Computed values

- TaRu3 [Pm-3m], (110) surface, ending in 2 Ru over TaRu: r²SCAN work function φ 4.3 eV